First-principles data

| crystal | symmetry | case | theory | remark | result |
|---|---|---|---|---|---|
| lanthanum oxide (La2O3) | P-3m1 | A-type structure, in shear on (0001) along [-12-10], other stresses relaxed | r2SCAN | not checked against measurements; another distortion may set in much earlier; the structure may change to another form before the highest stress; the functionals may not fail in the same way; the indices depend on the axes' setting, which may be turned 180° about c from the usual one | engineering shear strain at peak shear stress 45.5 % |
| substitutional fluorine impurity (F_O) in an amorphous oxide of In and Zn in the atomic ratio 2:1 | - | at an O site with original In–O bond lengths of 2.05, 2.11 and 2.13 Å, E_F at the CBM, referenced to ½F2 and ½O2 | HSE06 | a learned potential made the glass; not checked against measurements; one site in one model | formation energy in charge state +1 -1.25 eV; formation energy in charge state -1 -0.16 eV |
| gallium arsenide (GaAs) | - | P-on-Ga substitution, charge +1, spin 1/2, about C3v symmetry, nucleus: P with 4 As at 2.42 to 2.46 Å, part of the defect, 2.46 Å from the atom with the most spin | DD-PBE0 on HSE06 geometries | the isotropic part lacks core polarization | A_iso(³¹P) 2639 MHz; dipolar ³¹P hyperfine coupling T (A∥ = A_iso + 2T) 8.82 MHz |
| β-Sn STGB with boundary plane (501) and tilt axis [010] | - | - | PBEsol | not checked against measurements; a lower structure may exist; may depend on the cell's size | work of separation 0.94 J/m2 |
| tantalum nitride (TaN) | P-6m2 | interstitial Ag | optB86b-vdW on r2SCAN geometries | not checked against measurements; a lower, disordered structure isn't counted; it pushes an atom of N off its site | impurity formation energy of Ag with μ_Ag = E_bulk(Ag) 13.98 eV |
| 4H-SiC | - | Fe-on-Si substitution, 4H polytype, charge +1, spin 3/2, on the hexagonal site of Si, about C3v symmetry, nucleus: C with 4 Si at 1.88 to 1.89 Å, 4.74 Å from the atom with the most spin, mean of 3 alike | HSE06 | the ground state is unsure | ¹³C hyperfine tensor eigenvalue with the smallest absolute value 1.64 MHz; principal ¹³C hyperfine coupling constant of intermediate magnitude 1.68 MHz; ¹³C hyperfine tensor eigenvalue with the largest absolute value 3.43 MHz; core polarisation term of the ¹³C isotropic HFCC -0.35 MHz |
| gaseous Sb(SiH3)2⁺ | - | singlet, cation of: bis(silyl)antimony | ωB97X-D3(BJ) | - | centre-to-ligand Sb–Si distance 2.556 Å; Si–Sb–Si angle 88 ° |
| antipolar orthorhombic (Pbca) Hf0.5Zr0.5O2 with Lu on 12.5% of the cation sites and compensating vacancies on 3.12% of the O sites | - | stress-free, one quasi-random Hf14Zr14Lu4O62 cell | r2SCAN+rVV10 | not checked against measurements | relative energy with respect to the ferroelectric Pca2_1 phase -3.2 meV per formula unit |